Computed values

r2SCAN meta-GGA predicts that Zn2Ga5Al2 (space group P-1) has a Zn 3d partial density of states at the Fermi level per eV per Zn atom of 0.012, a Ga 4s partial density of states at the Fermi level per eV per Ga atom of 0.11, a Ga 4p partial density of states at the Fermi level per eV per Ga atom of 0.28 and an Al 3p partial density of states at the Fermi level per eV per Al atom of 0.22.

r2SCAN meta-GGA gives RhNi2Sb (space group No. 12) a Ni 3d partial density of states at the Fermi level per eV per Ni atom of 0.92, a Rh 4d partial density of states at the Fermi level per eV per Rh atom of 0.81, a Sb 5s partial density of states at the Fermi level per eV per Sb atom of 0.036 and a Sb 5p partial density of states at the Fermi level per eV per Sb atom of 0.23.

r2SCAN meta-GGA predicts that Pd3MnMg2 (space group No. 12) has a Mn 3d partial density of states at the Fermi level per eV per Mn atom of 0.21 and a Pd 4d partial density of states at the Fermi level per eV per Pd atom of 0.12.

r2SCAN meta-GGA gives Pd12VCa3 (space group No. 123) a Ca 3d partial density of states at the Fermi level per eV per Ca atom of 0.13, a V 3d partial density of states at the Fermi level per eV per V atom of 1.35 and a Pd 4d partial density of states at the Fermi level per eV per Pd atom of 0.59.

r2SCAN meta-GGA gives Y3AgGa (space group Cmcm) an Y 4d partial density of states at the Fermi level per eV per Y atom of 0.80, an Ag 4d partial density of states at the Fermi level per eV per Ag atom of 0.087, a Ga 4s partial density of states at the Fermi level per eV per Ga atom of 0.023 and a Ga 4p partial density of states at the Fermi level per eV per Ga atom of 0.30.

r2SCAN meta-GGA gives Sn4Au3MgLa2 (space group No. 115) a La 5d partial density of states at the Fermi level per eV per La atom of 0.63, a La 4f partial density of states at the Fermi level per eV per La atom of 0.10, an Au 5d partial density of states at the Fermi level per eV per Au atom of 0.098, a Sn 5s partial density of states at the Fermi level per eV per Sn atom of 0.057 and a Sn 5p partial density of states at the Fermi level per eV per Sn atom of 0.29.

r2SCAN meta-GGA gives IrYbGe3 (space group No. 107) an Yb 5d partial density of states at the Fermi level per eV per Yb atom of 0.20, an Yb 4f partial density of states at the Fermi level per eV per Yb atom of 0.88, an Ir 5d partial density of states at the Fermi level per eV per Ir atom of 0.30, a Ge 4s partial density of states at the Fermi level per eV per Ge atom of 0.041 and a Ge 4p partial density of states at the Fermi level per eV per Ge atom of 0.19.

r2SCAN meta-GGA gives La2ON (space group No. 166) a La 5d partial density of states at the Fermi level per eV per La atom of 0.46, a La 4f partial density of states at the Fermi level per eV per La atom of 0.084, an O 2p partial density of states at the Fermi level per eV per O atom of 0.039 and a N 2p partial density of states at the Fermi level per eV per N atom of 0.043.